The reaction [C2H3O2]* + Mo(C6H6)2 → [C2H3O2]Mo(C6H6)* + C6H6 at a full inhibitor layer of acetic acid (bound by AcOH + OH* → C2H3O2* + H2O; 3.4 per nm²), less one molecule per cell, on a-SiO2 (4.1 OH/nm²) (1.45 nm² surface unit cell) was studied in r²SCAN+rVV10 (remark: not checked against measurements; from a constrained structure, not a true saddle; one patch of a glass that a learned potential made; the slab has a lower form), where its reaction barrier from the adsorbed state equals 1.78 eV.
Within r2SCAN, one additional C atom incorporated in an amorphous Ta4N5 matrix (averaged over supercells, most stable site in each) (remark: a learned potential made the glass) is found to have a distance from C to the nearest host atom of 2.05 Å and a coordination number of C of 5.
Within r²SCAN ΔSCF on r²SCAN+rVV10 geometries, an N atom (bonded to 2 C and Sn) of intact adsorbed Sn(NMe2)4 on Si-terminated bare CoSi2(111) surface (outermost trilayer Si-Co-Si) (surface concentration Γ = 0.91 nm⁻²) (remark: not checked against measurements; partly dissociated, with a bond stretched by over 18%; at best metastable, as a reacted form is lower) is found to have an initial-state ΔBE of N 1s (reference: N bonded to 2 C and Sn in Sn(NMe2)4 vapor, work function of the adsorbate-free surface added) of 1.85 eV.
Within LAK on r²SCAN geometries, an O atom (bonded to 2 Ga and 1 Zn at 1.86 to 1.91 Å) in amorphous InGaZnO4 with a low mass density of 4.75 g cm⁻³ (no defects, quench #3) (remark: such values missed their lab check; a learned potential made the glass) is found to have a C_Q(¹⁷O) of 4.28 MHz.
the gas-phase dissociative ionization e⁻ + SiHClBrI → SiHBrI⁺ + Cl + 2 e⁻ was studied in PBE0-D3(BJ)//ωB97X-D3(BJ) (remark: not checked against measurements), where its 0 K thermochemical limit for the reaction equals 12.01 eV.
tetragonal (P42/nmc) HfO2 co-doped with 12.5 at.% Gd and 12.5 at.% Ta (cation basis) (no applied stress, one SQS realization with cell contents Hf24Gd4Ta4O64) was studied in LDA (remark: the same calculation in r2SCAN+rVV10 missed its lab check; the tetragonal cell is distorted, and is tetragonal only on average), where its ⟨ε^S⟩, static relative permittivity equals 34.3, its smallest eigenvalue of the static εr tensor at zero strain change equals 26.7, its intermediate principal low-frequency dielectric constant at constant strain, ionic plus electronic equals 37.3 and its largest principal static dielectric constant at fixed strain equals 38.9.
the reaction CH2OH* → HCHO* + H* on Al-terminated Al3Ta(110) was studied in harmonic transition-state theory on optB88-vdW//rev-vdW-DF2 (remark: the same calculation in rev-vdW-DF2 missed its lab check on barriers), where its log₁₀ of the forward rate constant kf (s⁻¹) at 200 °C equals 7.5, its log₁₀ of the forward rate constant kf (s⁻¹) at 300 °C equals 8.4 and its log₁₀ of the forward rate constant kf (s⁻¹) at 400 °C equals 9.0.
W on Hf's site in monoclinic HfO2 (space group P21/c) (charge 0, spin 1, about C1 symmetry, nucleus: O with 1 W at 2.13 Å and 3 Hf at 2.14 to 2.25 Å, 2.13 Å from the atom with the most spin) was studied in r²SCAN on HSE06 geometries, where its e²qQ/h for ¹⁷O equals -2.00 MHz and its Voronoi atomic spin population ρ equals 0.059 electrons.
the reaction CH3OH* → CH2OH* + H* on Al/Co-terminated CoAl(110) was studied in r²SCAN+rVV10//rev-vdW-DF2 (remark: the same calculation in rev-vdW-DF2 missed its lab check; the slab's lower magnetic state isn't used), where its energy barrier for the surface reaction from the adsorbed initial state equals 0.53 eV and its transition-state energy relative to the gas-phase reactant equals -0.12 eV.
gaseous FeF2 (name: iron difluoride) was studied in ωB97M-V//ωB97X-D3(BJ) (remark: not checked against measurements), where its vertical ionisation energy (VIE) equals 11.14 eV, its adiabatic ionization energy equals 10.96 eV, its vertical electron affinity equals 1.45 eV, its adiabatic electron affinity (EA_a) equals 1.50 eV and its vertical detachment energy (VDE) of the anion equals 1.57 eV.
Within LAK on r²SCAN geometries, an O atom (of a hydroxyl; neighbours In at 2.13 Å (which has 6 O), In at 2.18 Å (6 O), In at 2.25 Å (6 O); H at 0.975 Å; 0.98 Å from the defect) at interstitial H (charge +1; as a hydroxyl; nearest metals In at 2.4 Å, In at 2.5 Å, In at 2.6 Å, Ga at 3.1 Å and In at 3.1 Å) in amorphous In-Ga-Zn oxide (In:Ga:Zn = 3:1:1) (remark: such values missed their lab check; a learned potential made the glass) is found to have a C_Q(¹⁷O) of -6.04 MHz and an asymmetry parameter η of the electric field gradient tensor of 0.11.
gaseous In(acac) (name: (acetylacetonato)indium) was studied in B2GP-PLYP-D3(BJ)//ωB97X-D3(BJ) (remark: not checked against measurements), where its vertical ionisation energy (VIE) equals 8.50 eV and its adiabatic ionization energy equals 7.86 eV.
the gas-phase dissociative ionization e⁻ + W(vinyl)Cl5 → W(vinyl)Cl4 + Cl⁺ + 2 e⁻ was studied in r²SCAN-D4//ωB97X-D3(BJ) (remark: not checked against measurements), where its 0 K thermochemical limit for the reaction equals 15.19 eV.
Within harmonic transition-state theory on RPBE//rev-vdW-DF2, the elementary step TiI2* → TiI* + I* on the Si-terminated (210) surface of TiSi (cell with b < c < a) is found to have a log₁₀ of the forward rate constant kf (s⁻¹) at 200 °C of -0.4, a log₁₀ of the forward rate constant kf (s⁻¹) at 300 °C of 1.9, a log₁₀ of the forward rate constant kf (s⁻¹) at 400 °C of 3.6 and a log10 kb (s⁻¹ per site, unit coverages) at 300 °C of 10.2.
the gas-phase dissociative electron attachment e⁻ + SO(OH)2 → SO2(OH) + H⁻ (parent molecule: sulfurous acid) was studied in PBE0-D3(BJ)//ωB97X-D3(BJ) (remark: not checked against measurements), where its 0 K thermochemical limit for the reaction equals 2.96 eV.
a 4-layer stack of InSe in AbbA BccB CbbC AccA stacking (sites labeled bottom to top, uppercase for anions and lowercase for cations) was studied in HSE06 on r²SCAN+rVV10 geometries (remark: not checked against measurements), where its calculated energy band gap equals 1.52 eV.
An In atom (neighbours O at 2.10, 2.12, 2.13, 2.20, 2.21 and 2.60 Å; nearest metal Ga at 2.92 Å; 4.95 Å from the defect) at an O vacancy (charge +1; the missing O was bonded to 1 In, 1 Ga and 1 Zn; nearest metals Ga at 1.9 Å, Zn at 2.1 Å, Zn at 2.6 Å, In at 3.0 Å and Ga at 3.7 Å) in a-In–Ga–Zn–O with cation ratio In:Ga:Zn = 2:1:2 was studied in LAK on r²SCAN geometries (remark: not checked against measurements; a learned potential made the glass; the isotropic part lacks core polarization; this form is never the stable one in HSE06), where its isotropic ¹¹⁵In HFCC equals 96.0 MHz, its A_min(¹¹⁵In) (hyperfine principal value of smallest magnitude) equals 89.0 MHz, its second-strongest principal hyperfine coupling to the indium-115 nucleus equals 89.0 MHz and its ¹¹⁵In hyperfine interaction along the principal axis of strongest coupling equals 109 MHz.
Within TASK on r²SCAN+rVV10 geometries, 2H-MoSe2 (space group P63/mmc) doped with 2.0×10²¹ cm⁻³ vanadium occupying 12.5% of the molybdenum sites (bulk layered material, ordered neutral dopants, lattice constants fixed at pristine r2SCAN+rVV10 values, SOC neglected) (remark: the same calculation in HSE06 missed its lab check) is found to have a calculated doped-minus-undoped band gap difference using the host-like band edges of -0.152 eV.
Within r²SCAN-D4/SMD//B3LYP-D4, H3O⁺-assisted hydrolysis of GeCl3–OGeH3 (a cluster mimicking GeO2) at the Ge–O bond in water (associative pathway, 3 additional explicit waters, etchant concentration 1 mol/L) (remark: this method missed its lab check) is found to have a relative Gibbs energy of the pre-reactive complex (25 °C, separated reactants as zero) of 35.8 kJ/mol, a Gibbs energy of activation Δ‡G for TS1 measured from the isolated reactants (formation of the Ge-O bond, 25 °C) of 61.2 kJ/mol, a G_rel of the 1st intermediate (adduct, T = 25 °C, referenced to separated reactants) of 56.4 kJ/mol, a relative Gibbs energy of the adduct INT2 (25 °C, separated reactants as zero) of 63.5 kJ/mol, a Gibbs energy of the third reaction intermediate (adduct) minus the summed Gibbs energies of the individual reactants at 25 °C of 48.7 kJ/mol and a free energy of the Ge–O bond-breaking transition state TS4 relative to the isolated reactants at 25 °C of 62.1 kJ/mol.
an O vacancy near the interface of SiO2 on the (0001) and (000-1) faces of 4H-SiC (0.9 Å into the amorphous SiO2 from interface 1, the Si face, (0001), of 4H-SiC against SiO2, total charge 0, reaction: Si-Si + H2O → Si-OH + H-Si) was studied in HISS + transition-state theory with a kT/h prefactor (remark: one path at one site in one model; the bonds that change differ from those named; an end point may not be fully relaxed; more than one step, with one saddle converged; not checked against measurements), where its decadic logarithm of the forward rate constant in 1/s, corrected for zero-point energy, at 125 °C equals -11.3, its decadic logarithm of the forward rate constant in 1/s, corrected for zero-point energy, at 400 °C equals -1.2, its common logarithm of the zero-point-corrected back-reaction rate in s⁻¹ at 125 °C equals -18.1 and its common logarithm of the zero-point-corrected back-reaction rate in s⁻¹ at 400 °C equals -5.2.
an α-In2Se3-type monolayer of In2Se3 (at +4% biaxial strain, in a form that is polar, but stacked as AbBaC, on the polar form's lattice) was studied in r2SCAN (remark: not checked against measurements), where its energy relative to the polar form equals 3.08 meV per 5-atom cell.
Within r2SCAN, an Y-for-Nb substitution in ferroelectric lithium niobate (space group R3c, #161) is found to have a dNN(Y–O) at q = +4 of 2.10 Å, an Y off-site displacement, q = +4 of 0.30 Å, a dNN(Y–O) at q = +2 of 2.12 Å, an Y off-site displacement, q = +2 of 0.21 Å, a dNN(Y–O) at q = -1 of 2.13 Å and an Y off-site displacement, q = -1 of 0.06 Å.
Within rev-vdW-DF2, one Sb atom on substrate-free monolayer 1H-TaS2 with an isolated O_S point defect in the top S sublayer (at the site where it settles coming from above) is found to have a net atomic charge of Sb from Bader analysis of 1.15 e, a Hirshfeld magnetic moment of Sb of 0.00 Bohr magnetons, a total spin moment M_tot of 0 Bohr magnetons, a shortest Sb–O interatomic distance of 2.12 Å, a shortest Sb–S interatomic distance of 2.58 Å and a shortest Sb–Ta interatomic distance of 2.91 Å.
Within PBEsol, antipolar orthorhombic (Pbca) ZrO2 with Sn on 25% of the cation sites (stress-free, one quasi-random Zr24Sn8O64 cell) (remark: not checked against measurements) is found to have a shortest lattice parameter of the pseudocubic cell of 5.022 Å, an intermediate-length cell edge in the pseudocubic setting of 5.074 Å and a longest edge of the pseudocubic cell of 5.237 Å.
tetragonal (P42/nmc) ZrO2 co-doped with 6.25 at.% Si and 6.25 at.% Sn (cation basis) (no applied stress, one SQS realization with cell contents Zr28Si2Sn2O64) was studied in HSE06 (remark: not checked against measurements; the tetragonal cell is distorted, and is tetragonal only on average; the cell is held, and may deform if free), where its average ion-clamped dielectric constant ε∞ equals 4.57.
Within harmonic transition-state theory on RPBE//rev-vdW-DF2, CH2OH(a) → CHOH(a) + H(a) on the Al-terminated (110) face of Al3Ti is found to have a log₁₀ of the forward rate constant kf (s⁻¹) at 200 °C of 0.7, a log₁₀ of the forward rate constant kf (s⁻¹) at 300 °C of 2.8, a log₁₀ of the forward rate constant kf (s⁻¹) at 400 °C of 4.3 and a log10 kb (s⁻¹ per site, unit coverages) at 300 °C of 10.5.
The etch step F2(g) → F (on 1 O and 1 Zr) + F (on 1 Zr) (F2 breaking its F-F bond) on bare (-111)-oriented monoclinic ZrO2 surface (1.33 nm² supercell) was studied in rev-vdW-DF2//r²SCAN+rVV10 (remark: not checked against measurements), where its reaction energy ΔEr (product relative to isolated reactants) equals -2.26 eV.
Within PBE0-D3(BJ)//ωB97X-D3(BJ), the gas-phase silylation Cu(dmap)2 + SiH4 → Cu(SiH3)(dmap) + Hdmap (Hdmap: 1-dimethylamino-2-propanol, dmap: 1-dimethylamino-2-propoxide) (remark: not checked against measurements) is found to have an enthalpy of reaction at 298 K of 97.7 kJ/mol.
Ca and Hf co-doped wurtzite AlN (12.5% and 12.5% of cation sites, respectively) (zero stress, single Al36Ca6Hf6N48 SQS, monodomain state) was studied in LDA (remark: the same calculation in r2SCAN+rVV10 missed its lab check), where its d33 equals 16.1 pm/V, its d31 equals -6.2 pm/V, its d15 equals -3.5 pm/V and its thin-film piezoelectric coefficient d33,f along c, substrate-clamped equals 9.48 pm/V.
Within rev-vdW-DF2, the reaction CH3NH* → CH3N* + H* on Ru/Si-terminated CsCl-type RuSi(110) is found to have a nitrogen-hydrogen distance in the activated complex (bond being broken) of 1.41 Å, an absolute value of the transition-state imaginary frequency, frozen slab of 1088 cm^-1, a Bader charge on the adsorbate in the transition state (net) of -0.84 e and a zero-point vibrational energy correction to the forward reaction barrier of -0.17 eV.
the attack of aqueous HO2⁻ on the Si model cluster SiH2(SiH3)-SiH3 that splits the Si–Si bond while preserving the anion's O–O linkage (associative pathway, 3 additional explicit waters, etchant concentration 1 mol/L) was studied in r²SCAN-D4/SMD//B3LYP-D4 (remark: this method missed its lab check; rough, as its top isn't a saddle), where its largest free energy barrier at 25 °C measured from the reactants or any preceding minimum equals 71.9 kJ/mol and its log₁₀(k_TST/s⁻¹) per bond (25 °C, [etchant] = 1 M) equals 0.2.
Within RPBE//rev-vdW-DF2, the reaction Rh(EtCp)* + O* → Rh(cyclo[C(CHCH3)CHCHCHCH])* + OH* on Rh(111) (remark: this method puts whole depositions too far uphill) is found to have a reaction energy relative to isolated adsorbed species, without coadsorbate interactions of 0.88 eV.